Ga13Cs6Ge13As8 (F-43m, No. 216), element: As
functional: r2SCAN, with a core hole
average As 3d5/2 core-electron binding energy (CEBE) in the core-hole approach: 41.46 eV
span of 3d5/2 XPS binding energies over all arsenic sites: 0.29 eV